Computed values

KBaSb (Pnma, #62) was studied in DFT-HSE06, where its theoretical band gap equals 1.4 eV. Within DFT-r2SCAN, HfTi2NbGe (I4/mmm, #139) is found to have a density of 8.19 g cm⁻³, an energy relative to competing phases of 28 meV/atom, an E_coh per atom of 5.63 eV atom⁻¹ and a D(EF) of 0.80 per eV per atom. Sc2NbWCN3 (P3m1, #156) was studied in DFT-r2SCAN, where its net spin moment equals 0.0 μ_B/atom. SrRuF5 (C2/c, #15) was studied in DFT-r2SCAN, where its spin polarisation of the current along its most favourable direction equals 0.0 %, its maximum altermagnetic spin splitting equals 0.00 eV, its mean altermagnetic spin-splitting energy ⟨ΔE⟩ equals 0.000 eV and its energy gain of the most stable altermagnetic configuration over the lowest non-altermagnetic one equals -121.4 meV per magnetic atom. Within DFT-r2SCAN, RuBe2Si (Fm-3m) is found to have a net spin moment of 0.0 μ_B/atom. Within r2SCAN+U fit to orders, Monte Carlo, NeFe2F6 (Fm-3m) is found to have a Néel temperature TN from a fit to the energies of magnetic orderings of 457 K. Within DFT-r2SCAN, CoZnGe (Imm2, #44) is found to have a modulus of rigidity of 64 GPa and an elastic modulus (E) of 165 GPa. Within r2SCAN+U, Cs2Co2O5 (R-3m) is found to have a largest local moment of 2.74 Bohr magnetons, a magnetization of 0.00 T and a ferromagnetic stabilization energy relative to the lowest competing magnetic order of -439 meV per magnetic atom. Within DFT-PBE, ScNb3O6 (P6_322, #182) is found to have a net spin moment of 0.0 μ_B/atom. bismuth scandium oxide (BiScO3) (R3c, #161) was studied in r2SCAN+rVV10, where its net spin moment equals 0.0 μ_B/atom. CsLaZnTe3 (Cmcm, #63) was studied in DFT-r2SCAN, where its formation energy equals -1.4 eV atom⁻¹. Cs2CuBeF6 (P2_1/m, #11) was studied in a learned potential, on a structure that the potential relaxed and DFT didn't, where its mean atomic volume of the structure optimised with a machine-learned potential and not with DFT equals 18.89 Å^3/atom, its MLIP formation energy (MLIP-relaxed structure, no DFT relaxation) equals -2.830 eV atom⁻¹ and its ML-potential decomposition energy (negative if stable, structure relaxed by the potential and not by DFT) equals 64 meV/atom. Within DFT-r2SCAN, CaFeO(AsO4) (C2/c, #15) is found to have a formation energy of -2.1 eV atom⁻¹. Within DFT-r2SCAN, Pb5CuF12 (Amm2, #38) is found to have a density of 7.78 g cm⁻³, an energy relative to competing phases of 8 meV/atom and an E_coh per atom of 4.02 eV atom⁻¹. half-Heusler LuNiBi (F-43m) was studied in DFT-HSE06, where its volume equals 21 Å^3/atom. Within DFT-PBE, ReCoB (Pnma, #62) is found to have a formation energy of -0.3 eV atom⁻¹. Within r2SCAN+rVV10, CsLu3O4Br2 (P4/mmm, #123) is found to have a density of 7.44 g cm⁻³, an energy relative to competing phases of 165 meV/atom and an E_coh per atom of 6.05 eV atom⁻¹. Within DFT-PBEsol, L21 MgNi2Sn is found to have a net spin moment of 0.0 μ_B/atom. Within DFT-r2SCAN, Mn2RuP2 (P4_2/nmc, #137) is found to have a density of 6.79 g cm⁻³, an energy relative to competing phases of 68 meV/atom, an E_coh per atom of 4.46 eV atom⁻¹ and a D(EF) of 0.16 per eV per atom. Within DFT-HSE06, EuMg2FeH8 (P-3m1, #164) is found to have a theoretical band gap of 1.6 eV. Within DFT-PBE, Sc3CoC4 (Immm, #71) is found to have a formation energy of -0.5 eV atom⁻¹. Be2Al3B4 (P-3m1) was studied in DFT-r2SCAN, where its net spin moment equals 0.0 μ_B/atom. Within DFT-HSE06, TlBa2NbO6 (Fm-3m, #225) is found to have a theoretical min. direct gap of 4.09 eV, a density of 7.49 g cm⁻³ and an energy relative to competing phases of -23 meV/atom. Within r2SCAN+rVV10, CaBiBr2 (P-3m1, #164) is found to have a formation energy of -1.7 eV atom⁻¹. Within DFT-PBE, LaPdAuIn2 (P4/nmm, #129) is found to have a density of 9.22 g cm⁻³, an energy relative to competing phases of 60 meV/atom, an E_coh per atom of 3.74 eV atom⁻¹ and a D(EF) of 0.78 per eV per atom. LuPt2B (P6_222, #180) was studied in DFT-PBE, where its net spin moment equals 0.0 μ_B/atom. Within B3LYP, SiTeS (I2_12_12_1, #24) is found to have a theoretical band gap of 2.5 eV. LaNI (C2/m, #12) was studied in r2SCAN+rVV10, where its density equals 5.85 g cm⁻³, its energy relative to competing phases equals 36 meV/atom and its E_coh per atom equals 5.07 eV atom⁻¹. Within DFT-r2SCAN, Ti4MoAl4 (I4/mmm) is found to have a volume of 16 Å^3/atom. Experimentally, PbF4 (I4/mmm) has a cohesive energy of 3.02 eV per atom (heats of formation). Experimentally, PbF4 (tetragonal, I4/mmm) has a density of 6.7 g/cm³ (298 K). Within r2SCAN+rVV10, lead(IV) fluoride (PbF4) (P4/nbm, #125) is found to have a density of 7.34 g cm⁻³, an energy relative to competing phases of 44 meV/atom and an E_coh per atom of 3.39 eV atom⁻¹. GdCo2Si2 (I4/mmm, #139) was studied in DFT-r2SCAN, where its modulus of rigidity equals 105 GPa and its elastic modulus (E) equals 256 GPa. K2ZnGe3 (P6/mmm, #191) (spin polarisation off) was studied in DFT-r2SCAN, where its volume equals 28 Å^3/atom.